[r2SCAN] interstitial H near the interface of amorphous SiO2 on amorphous InGaZnO4 (model 2), 0.4 Å into the amorphous SiO2 from interface 2, bonded to 1 O at charge +1, bonded to 1 Zn at charge -1 (remark: one site in one model; shallow levels aren't counted; its depth differs with its charge): q for E_VBM ≤ E_F ≤ E_CBM in a-InGaZnO₄ = 1 e